Task: estimate the r²SCAN result for polar orthorhombic (Pca21) ZrO2 with Ge on 6.25% of the cation sites and uncompensated vacancies on 1.56% of the O sites (stress-free, one quasi-random Zr30Ge2O63 cell, uniform polarization reversal through the tetragonal structure) (remark: the same calculation in r2SCAN+rVV10 missed its lab check; real films switch at far lower fields).
Answer: intrinsic coercive field from the maximum slope of the switching path, forward 7.5 MV/cm and intrinsic coercive field for backward switching, from the steepest slope of the energy path 8.8 MV/cm

Q: What does r²SCAN give for wurtzite ZnO with Mg on 33.3% of the cation sites ((0001) film at -1% biaxial strain, one quasi-random Zn32Mg16O48 cell, uniform polarization reversal through the layered hexagonal structure) (remark: the same calculation in r2SCAN+rVV10 missed its lab check; real films switch at far lower fields)?
A: The intrinsic coercive field from the maximum slope of the switching path, forward is 29.2 MV/cm and the intrinsic coercive field for backward switching, from the steepest slope of the energy path is 29.1 MV/cm.

Task: estimate the GGA-PBEsol result for polar orthorhombic (Pca21) ZrO2 with Y on 3.12% of the cation sites and Ta on 3.12% of the cation sites (stress-free, one quasi-random Zr30YTaO64 cell, uniform polarization reversal with oxygen crossing the cation planes, through Pbcm) (remark: the same calculation in r2SCAN+rVV10 missed its lab check; real films switch at far lower fields).
Answer: intrinsic coercive field from the maximum slope of the switching path, forward 14.6 MV/cm and intrinsic coercive field for backward switching, from the steepest slope of the energy path 14.9 MV/cm

Task: estimate the GGA-PBEsol result for the polar Pca2₁ phase of Hf$_{0.5}$Zr$_{0.5}$O$_2$ with 12.5 cat.% Ti (zero stress, single Hf$_{14}$Zr$_{14}$Ti$_4$O$_{64}$ SQS, homogeneous polarization switching via the tetragonal phase) (remark: the same calculation in r2SCAN+rVV10 missed its lab check; the tetragonal structure is distorted; real films switch at far lower fields).
Answer: intrinsic coercive field from the maximum slope of the switching path, forward 8.7 MV/cm and intrinsic coercive field for backward switching, from the steepest slope of the energy path 12.5 MV/cm

Task: estimate the GGA-PBEsol result for the polar Pca2₁ phase of Hf$_{0.5}$Zr$_{0.5}$O$_2$ with 6.25 cat.% Ti ((111) film, -1% biaxial strain, Hf$_{15}$Zr$_{15}$Ti$_2$O$_{64}$ SQS cell, homogeneous polarization switching via the tetragonal phase) (remark: the same calculation in r2SCAN+rVV10 missed its lab check; real films switch at far lower fields).
Answer: intrinsic coercive field from the maximum slope of the switching path, forward 13.1 MV/cm and intrinsic coercive field for backward switching, from the steepest slope of the energy path 12.3 MV/cm

Q: What does LDA give for Be-doped wurtzite GaN with 18.8% cation substitution and compensating N vacancies on 6.25% of N sites (zero external stress, single Ga$_{39}$Be$_9$N$_{45}$ SQS cell, concerted ferroelectric switching via layered hexagonal geometry) (remark: the same calculation in r2SCAN+rVV10 missed its lab check; real films switch at far lower fields)?
A: The intrinsic coercive field from the maximum slope of the switching path, forward is 48.7 MV/cm and the intrinsic coercive field for backward switching, from the steepest slope of the energy path is 44.0 MV/cm.

Q: What does GGA-PBEsol give for polar orthorhombic (Pca21) HfO2 with Al on 12.5% of the cation sites and compensating vacancies on 3.12% of the O sites (stress-free, one quasi-random Hf28Al4O62 cell, uniform polarization reversal with oxygen crossing the cation planes, through Pbcm) (remark: the same calculation in r2SCAN+rVV10 missed its lab check; a more distorted form of the stress-free polar phase is lower; real films switch at far lower fields)?
A: The intrinsic coercive field from the maximum slope of the switching path, forward is 18.8 MV/cm and the intrinsic coercive field for backward switching, from the steepest slope of the energy path is 17.2 MV/cm.

Task: estimate the LDA result for Be-doped wurtzite Zn$_{0.67}$Mg$_{0.33}$O with Be on 16.7% of cation sites (zero external stress, single Zn$_{24}$Mg$_{16}$Be$_8$O$_{48}$ SQS cell, concerted ferroelectric switching via layered hexagonal geometry) (remark: the same calculation in r2SCAN+rVV10 missed its lab check; real films switch at far lower fields).
Answer: intrinsic coercive field from the maximum slope of the switching path, forward 16.8 MV/cm and intrinsic coercive field for backward switching, from the steepest slope of the energy path 16.8 MV/cm

Task: estimate the GGA-PBEsol result for the polar Pca2₁ phase of ZrO$_2$ with 6.25 cat.% Ti ((111) film, -1% biaxial strain, Zr$_{30}$Ti$_2$O$_{64}$ SQS cell, homogeneous polarization switching via the tetragonal phase) (remark: the same calculation in r2SCAN+rVV10 missed its lab check; real films switch at far lower fields).
Answer: intrinsic coercive field from the maximum slope of the switching path, forward 9.5 MV/cm and intrinsic coercive field for backward switching, from the steepest slope of the energy path 9.3 MV/cm

Q: What does LDA give for Gd-doped wurtzite GaN with Gd on 16.7% of cation sites (film orientation (0001), biaxial strain -1%, one Ga$_{40}$Gd$_8$N$_{48}$ SQS, switching path: uniform, via layered hexagonal) (remark: the same calculation in r2SCAN+rVV10 missed its lab check; real films switch at far lower fields)?
A: The intrinsic coercive field from the maximum slope of the switching path, forward is 41.9 MV/cm and the intrinsic coercive field for backward switching, from the steepest slope of the energy path is 41.0 MV/cm.

Q: What does LDA give for vacancy-compensated Ca-doped Pca2₁ Hf$_{0.5}$Zr$_{0.5}$O$_2$, Ca on 3.12% of cation sites and vacancies on 1.56% of O sites ((001) film, +3% biaxial strain, Zr$_{16}$Hf$_{15}$CaO$_{63}$ SQS cell, homogeneous polarization switching via Pbcm with O crossing the cation planes) (remark: the same calculation in r2SCAN+rVV10 missed its lab check; real films switch at far lower fields)?
A: The intrinsic coercive field from the maximum slope of the switching path, forward is 15.3 MV/cm and the intrinsic coercive field for backward switching, from the steepest slope of the energy path is 15.3 MV/cm.

Q: What does GGA-PBEsol give for Gd-doped wurtzite AlN with Gd on 8.33% of cation sites (zero external stress, single Al$_{44}$Gd$_4$N$_{48}$ SQS cell, concerted ferroelectric switching via layered hexagonal geometry) (remark: the same calculation in r2SCAN+rVV10 missed its lab check; real films switch at far lower fields)?
A: The intrinsic coercive field from the maximum slope of the switching path, forward is 25.6 MV/cm and the intrinsic coercive field for backward switching, from the steepest slope of the energy path is 25.6 MV/cm.

Task: estimate the GGA-PBEsol result for ZrO$_2$ (polar orthorhombic, No. 29) doped with Al and Ta on 6.25% and 6.25% of the cation sites respectively (zero stress, single Zr$_{28}$Al$_2$Ta$_2$O$_{64}$ SQS, homogeneous polarization switching via the tetragonal phase) (remark: the same calculation in r2SCAN+rVV10 missed its lab check; real films switch at far lower fields).
Answer: intrinsic coercive field from the maximum slope of the switching path, forward 6.3 MV/cm and intrinsic coercive field for backward switching, from the steepest slope of the energy path 9.2 MV/cm

Task: estimate the r²SCAN+rVV10 result for B-doped wurtzite Al$_{0.75}$Sc$_{0.25}$N with B on 4.17% of cation sites (zero external stress, single Al$_{34}$Sc$_{12}$B$_2$N$_{48}$ SQS cell, concerted ferroelectric switching via layered hexagonal geometry) (remark: this method missed its lab check; real films switch at far lower fields).
Answer: intrinsic coercive field from the maximum slope of the switching path, forward 17.0 MV/cm and intrinsic coercive field for backward switching, from the steepest slope of the energy path 16.6 MV/cm

Q: What does r²SCAN+rVV10 give for polar orthorhombic (Pca21) Hf0.5Zr0.5O2 with Al on 6.25% of the cation sites, Ce on 3.12% of the cation sites and compensating vacancies on 1.56% of the O sites (stress-free, one quasi-random Zr15Hf14Al2CeO63 cell, uniform polarization reversal with the polar and spacer layers swapping roles) (remark: this method missed its lab check; real films switch at far lower fields)?
A: The intrinsic coercive field from the maximum slope of the switching path, forward is 10.1 MV/cm and the intrinsic coercive field for backward switching, from the steepest slope of the energy path is 10.1 MV/cm.

Q: What does r²SCAN+rVV10 give for the polar Pca2₁ phase of ZrO$_2$ with 6.25 cat.% Sn (zero stress, single Zr$_{30}$Sn$_2$O$_{64}$ SQS, homogeneous polarization switching via the tetragonal phase) (remark: this method missed its lab check; real films switch at far lower fields)?
A: The intrinsic coercive field from the maximum slope of the switching path, forward is 10.2 MV/cm and the intrinsic coercive field for backward switching, from the steepest slope of the energy path is 10.6 MV/cm.

Q: What does r²SCAN give for polar orthorhombic Hf$_{0.5}$Zr$_{0.5}$O$_2$ with both Sn substitution (6.25% of cation sites) and uncompensated O-site vacancies (3.12% of O sites) (zero stress, single Hf$_{15}$Zr$_{15}$Sn$_2$O$_{62}$ SQS cell, homogeneous polarization switching with polar and spacer layers interchanged) (remark: the same calculation in r2SCAN+rVV10 missed its lab check; real films switch at far lower fields)?
A: The intrinsic coercive field from the maximum slope of the switching path, forward is 11.6 MV/cm and the intrinsic coercive field for backward switching, from the steepest slope of the energy path is 6.0 MV/cm.

Q: What does LDA give for B-doped wurtzite Al$_{0.67}$Sc$_{0.33}$N with B on 16.7% of cation sites (film orientation (0001), biaxial strain -1%, one Al$_{24}$Sc$_{16}$B$_8$N$_{48}$ SQS, switching path: uniform, via layered hexagonal) (remark: the same calculation in r2SCAN+rVV10 missed its lab check; real films switch at far lower fields)?
A: The intrinsic coercive field from the maximum slope of the switching path, forward is 34.0 MV/cm and the intrinsic coercive field for backward switching, from the steepest slope of the energy path is 21.4 MV/cm.

Task: estimate the r²SCAN+rVV10 result for wurtzite AlN with Gd on 4.17% of the cation sites (stress-free, one quasi-random Al46Gd2N48 cell, uniform polarization reversal through the layered hexagonal structure) (remark: this method missed its lab check; real films switch at far lower fields).
Answer: intrinsic coercive field from the maximum slope of the switching path, forward 31.1 MV/cm and intrinsic coercive field for backward switching, from the steepest slope of the energy path 31.1 MV/cm

Task: estimate the r²SCAN+rVV10 result for the polar Pca2₁ phase of ZrO$_2$ with 9.38 cat.% Ti (zero stress, single Zr$_{29}$Ti$_3$O$_{64}$ SQS, homogeneous polarization switching via the tetragonal phase) (remark: this method missed its lab check; real films switch at far lower fields).
Answer: intrinsic coercive field from the maximum slope of the switching path, forward 7.0 MV/cm and intrinsic coercive field for backward switching, from the steepest slope of the energy path 9.4 MV/cm

Task: estimate the LDA result for the polar Pca2₁ phase of ZrO$_2$ with 6.25 cat.% Ge ((001) film, -1% biaxial strain, Zr$_{30}$Ge$_2$O$_{64}$ SQS cell, homogeneous polarization switching with polar and spacer layers interchanged) (remark: the same calculation in r2SCAN+rVV10 missed its lab check; real films switch at far lower fields).
Answer: intrinsic coercive field from the maximum slope of the switching path, forward 6.5 MV/cm and intrinsic coercive field for backward switching, from the steepest slope of the energy path 6.6 MV/cm

Q: What does GGA-PBEsol give for ZrO$_2$ (polar orthorhombic, No. 29) doped with Y and Nb on 12.5% and 12.5% of the cation sites respectively (zero stress, single Zr$_{24}$Y$_4$Nb$_4$O$_{64}$ SQS, homogeneous polarization switching via the tetragonal phase) (remark: the same calculation in r2SCAN+rVV10 missed its lab check; real films switch at far lower fields)?
A: The intrinsic coercive field from the maximum slope of the switching path, forward is 7.2 MV/cm and the intrinsic coercive field for backward switching, from the steepest slope of the energy path is 8.0 MV/cm.

Q: What does r²SCAN give for vacancy-compensated Mn-doped Pca2₁ ZrO$_2$, Mn on 3.12% of cation sites and vacancies on 1.56% of O sites (0 GPa, one Zr$_{31}$MnO$_{63}$ quasirandom supercell, spatially uniform +P to −P switching, cross-plane oxygen motion through Pbcm) (remark: the same calculation in r2SCAN+rVV10 missed its lab check; real films switch at far lower fields)?
A: The intrinsic coercive field from the maximum slope of the switching path, forward is 14.5 MV/cm and the intrinsic coercive field for backward switching, from the steepest slope of the energy path is 14.5 MV/cm.

Q: What does GGA-PBEsol give for Gd-doped wurtzite Al$_{0.67}$Sc$_{0.33}$N with Gd on 2.08% of cation sites (zero external stress, single Al$_{31}$Sc$_{16}$GdN$_{48}$ SQS cell, concerted ferroelectric switching via layered hexagonal geometry) (remark: the same calculation in r2SCAN+rVV10 missed its lab check; real films switch at far lower fields)?
A: The intrinsic coercive field from the maximum slope of the switching path, forward is 9.2 MV/cm and the intrinsic coercive field for backward switching, from the steepest slope of the energy path is 9.7 MV/cm.

Q: What does r²SCAN give for polar orthorhombic ZrO$_2$ (space group Pca2₁) (+2% biaxially strained (111) film, homogeneous polarization reversal, O ions traversing the metal planes, Pbcm path) (remark: the same calculation in r2SCAN+rVV10 missed its lab check; real films switch at far lower fields)?
A: The intrinsic coercive field from the maximum slope of the switching path, forward is 15.1 MV/cm and the intrinsic coercive field for backward switching, from the steepest slope of the energy path is 15.2 MV/cm.

Task: estimate the r²SCAN+rVV10 result for polar orthorhombic (space group No. 29, Pca2_1) ZrO$_2$ containing Nb on 12.5% of cation sites and compensating cation-site vacancies on 3.12% of cation sites (zero stress, single Zr$_{27}$Nb$_4$O$_{64}$ SQS, homogeneous polarization switching via the tetragonal phase) (remark: this method missed its lab check; the tetragonal structure is distorted; real films switch at far lower fields).
Answer: intrinsic coercive field from the maximum slope of the switching path, forward 8.7 MV/cm and intrinsic coercive field for backward switching, from the steepest slope of the energy path 10.1 MV/cm

Q: What does r²SCAN+rVV10 give for Hf$_{0.5}$Zr$_{0.5}$O$_2$ (polar orthorhombic, No. 29) doped with Sc and Ta on 6.25% and 6.25% of the cation sites respectively (zero stress, single Hf$_{14}$Zr$_{14}$Sc$_2$Ta$_2$O$_{64}$ SQS cell, homogeneous polarization switching with polar and spacer layers interchanged) (remark: this method missed its lab check; another path to the same state is lower; real films switch at far lower fields)?
A: The intrinsic coercive field from the maximum slope of the switching path, forward is 15.4 MV/cm and the intrinsic coercive field for backward switching, from the steepest slope of the energy path is 15.4 MV/cm.

Task: estimate the r²SCAN+rVV10 result for the polar Pca2₁ phase of ZrO$_2$ with 6.25 cat.% Ce ((111) film, +2% biaxial strain, Zr$_{30}$Ce$_2$O$_{64}$ SQS cell, homogeneous polarization switching via the tetragonal phase) (remark: this method missed its lab check; the tetragonal structure is distorted; real films switch at far lower fields).
Answer: intrinsic coercive field from the maximum slope of the switching path, forward 6.8 MV/cm and intrinsic coercive field for backward switching, from the steepest slope of the energy path 6.6 MV/cm

Q: What does LDA give for the polar Pca2₁ phase of Hf$_{0.5}$Zr$_{0.5}$O$_2$ with 18.8 cat.% Ti (zero stress, single Hf$_{13}$Zr$_{13}$Ti$_6$O$_{64}$ SQS, homogeneous polarization switching via the tetragonal phase) (remark: the same calculation in r2SCAN+rVV10 missed its lab check; the tetragonal structure is distorted; real films switch at far lower fields)?
A: The intrinsic coercive field from the maximum slope of the switching path, forward is 15.8 MV/cm and the intrinsic coercive field for backward switching, from the steepest slope of the energy path is 10.8 MV/cm.

Q: What does GGA-PBEsol give for vacancy-compensated Mg-doped Pca2₁ ZrO$_2$, Mg on 3.12% of cation sites and vacancies on 1.56% of O sites ((001) film, -1% biaxial strain, Zr$_{31}$MgO$_{63}$ SQS cell, homogeneous polarization switching via the tetragonal phase) (remark: the same calculation in r2SCAN+rVV10 missed its lab check; real films switch at far lower fields)?
A: The intrinsic coercive field from the maximum slope of the switching path, forward is 8.5 MV/cm and the intrinsic coercive field for backward switching, from the steepest slope of the energy path is 6.9 MV/cm.

Q: What does GGA-PBEsol give for Dy-doped wurtzite GaN with Dy on 16.7% of cation sites (zero external stress, single Ga$_{40}$Dy$_8$N$_{48}$ SQS cell, concerted ferroelectric switching via layered hexagonal geometry) (remark: the same calculation in r2SCAN+rVV10 missed its lab check; real films switch at far lower fields)?
A: The intrinsic coercive field from the maximum slope of the switching path, forward is 29.3 MV/cm and the intrinsic coercive field for backward switching, from the steepest slope of the energy path is 29.1 MV/cm.

Q: What does r²SCAN+rVV10 give for wurtzite Al0.75Sc0.25N with Ca on 6.25% of the cation sites and compensating vacancies on 2.08% of the N sites (stress-free, one quasi-random Al33Sc12Ca3N47 cell, uniform polarization reversal through the layered hexagonal structure) (remark: this method missed its lab check; real films switch at far lower fields)?
A: The intrinsic coercive field from the maximum slope of the switching path, forward is 16.0 MV/cm and the intrinsic coercive field for backward switching, from the steepest slope of the energy path is 12.1 MV/cm.